Simulation summary

CoSi (P213), interstitial H, under 1 bar of H2, if no compound forms | PBEsol on rescaled r2SCAN geometries (remark: not checked against measurements) | log₁₀ c$_{eq}$ (dissolved H atoms per host atom, T = 100 °C): -12.4 | log₁₀ c$_{eq}$ (dissolved H atoms per host atom, T = 400 °C): -8.6 | log₁₀ c$_{eq}$ (dissolved H atoms per host atom, T = 800 °C): -6.8